crystal  case  functional  remark  result
α-quartz silica  carbon incorporated on the oxygen sublattice adjacent to a lithium interstitial defect, net magnetization 2 μB (q = +1), 1 μB (q = 0), metastable geometry for q = 0  DD-r2SCAN  the pair isn't bound at some charges  mass-weighted displacement ΔQ between charge states +1 and 0 1.80 amu^½ Å; maximum displacement of any atom between the q = +1 and q = 0 geometries 0.21 angstrom
Bi adatom on Pt(111)  -  r2SCAN+rVV10  the program warned about an electronic state  nearest-neighbour distance to Pt at the preferred adsorption site 2.65 angstrom; adatom z coordinate at its ground-state site, with the clean surface's topmost atom at z = 0 2.12 angstrom; Bader charge at the preferred adsorption site 0.79 e; adatom local spin magnetic moment, magnitude, by Hirshfeld analysis at the energetically most favourable site 0.00 Bohr magnetons; energy in the hcp hollow less that in the fcc hollow 0.021 eV
ligand exchange between Ta(CH3)3Cl2 and SiH3N(CH3)2 to give Ta(N(CH3)2)(CH3)3Cl and SiH3Cl in the gas phase  -  transition-state theory with Eckart tunneling on PBE0-D3(BJ)//ωB97X-D3(BJ)  not checked against measurements  log10(k_∞/cm³ molecule⁻¹ s⁻¹) at 100 °C -27.3; log10(k_∞/cm³ molecule⁻¹ s⁻¹) at 200 °C -25.0; log10(k_∞/cm³ molecule⁻¹ s⁻¹) at 300 °C -23.4; log10(k_∞/cm³ molecule⁻¹ s⁻¹) at 400 °C -22.3
amorphous In-Ga mixed oxide with a molar In-to-Ga ratio of 1:1  O atom (bonded to 2 In and 1 Ga; 3.06 Å from the defect) at an O vacancy (charge 0; the missing O was bonded to 1 In and 2 Ga; nearest metals In at 1.3 Å, Ga at 1.6 Å, In at 3.5 Å, Ga at 3.5 Å and Ga at 3.5 Å)  HSE06 on r2SCAN geometries  such values missed their lab check; a learned potential made the glass; includes a lasting rearrangement of the glass  ¹⁷O C_Q 6.29 MHz
gas-phase dissociative ionization e⁻ + PtCl2(PMe3) → PtCl2 + PMe3⁺ + 2 e⁻  -  B2GP-PLYP-D3(BJ)//ωB97X-D3(BJ)  not checked against measurements  reaction threshold energy from thermochemistry at 0 K 11.08 eV
amorphous oxide with a metal composition of In:Ga:Zn = 1:1:4  Zn atom (bonded to 4 O; 3.88 Å from the defect) at an O vacancy (charge +2; the missing O was bonded to 4 Zn; nearest metals Zn at 1.9 Å, Zn at 2.0 Å, Zn at 2.2 Å, Zn at 2.5 Å and Zn at 3.4 Å)  DFT (r2SCAN)  not checked against measurements; a learned potential made the glass; includes a lasting rearrangement of the glass; without the cell's charged background, about 0.2 eV higher per unit of positive charge; with the core hole its sign may differ  Zn 1s binding energy shift in the initial-state approximation, relative to the Zn mean in the pristine film -0.03 eV; change in the atom's initial-state Zn 1s binding energy on introducing the defect 0.22 eV
Fe adatom on Rh(111)  -  DFT (PBEsol)  the same calculation in r2SCAN+rVV10 missed its lab check on barriers  lowest hopping diffusion barrier 0.207 eV
amorphous oxide with a metal composition of In:Ga:Zn = 4:2:3  Ga atom (bonded to 4 O; 3.30 Å from the defect) at an O vacancy holding one H (charge -1; as H on metal; the missing O was bonded to 2 In and 2 Zn; nearest metals In at 1.7 Å, In at 2.1 Å, Zn at 2.3 Å, Zn at 2.3 Å and In at 3.2 Å)  HSE06 on r2SCAN geometries  such values missed their lab check; a learned potential made the glass; metals trap two of the electrons, and in HSE06 such forms are almost never as stable as charge +1  ⁷¹Ga NMR quadrupolar coupling parameter C_Q 19.7 MHz